First-principles data

When La2Ga3 in Cmcm is calculated with PBEsol, the density is 6.58 g/cm³ and the states at Fermi level is 0.59 per eV per atom.